DFT results

Compound	Symmetry	Functional	Result
CrTeO₆	P2₁	HSE06	calculated least direct gap 2.99 eV; calculated band gap with spin-orbit coupling 2.95 eV
MgAl$_2$SiP$_4$	Pmn2$_1$, No. 31	HSE06	calculated least direct gap 2.69 eV
CsScO$_2$	P4/nmm, No. 129	r2SCAN	calculated least direct gap 4.11 eV
BeB$_{12}$H$_{12}$	P4$_2$/m, No. 84	HSE06	calculated least direct gap 6.05 eV
Ba$_2$GeSiN$_4$	Cmc2$_1$, No. 36	HSE06	calculated least direct gap 3.89 eV
Cs$_2$Hf$_7$O$_{15}$	C2/m, No. 12	HSE06	calculated least direct gap 4.75 eV
Na$_2$GaIO$_6$	P2$_1$/c, No. 14	HSEsol	calculated least direct gap 3.02 eV; density 5.42 g/cm³; energy above competing phases 27 meV/atom
ZnIr$_2$S$_4$	Fd$\bar{3}$m, No. 227	HSE06	calculated least direct gap 2.13 eV; calculated band gap with spin-orbit coupling 2.13 eV
monoclinic lanthanum orthotantalate	P2$_1$/c, No. 14	HSE06	calculated least direct gap 5.16 eV
LaY$_7$O$_{12}$	C2/c, No. 15	HSE06	calculated least direct gap 5.64 eV; calculated band gap with spin-orbit coupling 5.58 eV; density 5.20 g/cm³; energy above competing phases 13 meV/atom
Mg$_4$As$_2$O	I4/mmm, No. 139	HSE06	calculated least direct gap 2.25 eV; calculated band gap with spin-orbit coupling 1.80 eV
InAlSe$_2$	C2/c, No. 15	HSE06	calculated least direct gap 1.94 eV; calculated band gap with spin-orbit coupling 1.85 eV